First-principles data

Q: What does DFT (r2SCAN) give for MoW$_2$Nb [Immm, no. 71]?
A: The volume is 16.3 Å³/atom.

Q: What does DFT (r2SCAN) give for HfMn3Pd12 [P4/mmm]?
A: The volume is 15.1 Å³/atom.

Q: What does DFT (r2SCAN) give for the GaMn$_5$ (11-2) surface [C2/m, no. 12]?
A: The work function is 3.88 eV.

Task: estimate the r2SCAN0 result for Y8Si7CO28 [Cm].
Answer: volume 12.6 Å³/atom

Q: What does DD-RSH-CAM with spin-orbit coupling give for Cd$_2$MgSe$_3$ [Imm2, no. 44]?
A: The calculated excess of the least direct gap over the band gap by DD-RSH-CAM is 0.00 eV.

Task: estimate the r2SCAN+rVV10 result for the (110) surface of P4S4 [P21/c].
Answer: surface energy 0.17 J/m2

Q: What does DFT (r2SCAN) give for NiErGeSi$_2$ [Cmmm, no. 65]?
A: The shear modulus is 81 GPa and the Young's modulus is 199 GPa.

Q: What does DFT (r2SCAN) give for Sc2PtSi3 [Fmmm]?
A: The net moment is 0.00 μB/atom.

Task: estimate the the study of adsorption in HSE06+D4 (starting from r2SCAN+rVV10's structures) result for the ZnHgSe$_2$ (112) surface [P-4m2, no. 115].
Answer: adsorption energy of CO by HSE06+D4 -0.35 eV

Task: estimate the DFT (r2SCAN) result for the half-Heusler CuMgSb (110) surface (remark: on (110), N next to Cu and Mg, H to Sb).
Answer: energy of NH3's fragments side by side in r2SCAN -0.43 eV

Q: What does r2SCANh give for HfZnN$_2$ [P3m1, no. 156]?
A: The volume is 12.0 Å³/atom.

Q: What does DFT (r2SCAN) give for CdBeGe$_2$P$_4$ [I-4, no. 82] (remark: no self-trapped carrier was found)?
A: The electron self-trapping energy is 0.00 eV.